DFT results

Calculations on an O atom (bonded to 1 In and 3 Zn at 1.98 to 2.06 Å) in amorphous InGaZnO4 (cooled at 3 K/ps) (defect-free, quenched sample 2) with LAK on r2SCAN geometries (remark: such values missed their lab check; a learned potential made the glass) yield a C_Q (e²qQ/h) of ¹⁷O of -2.51 MHz.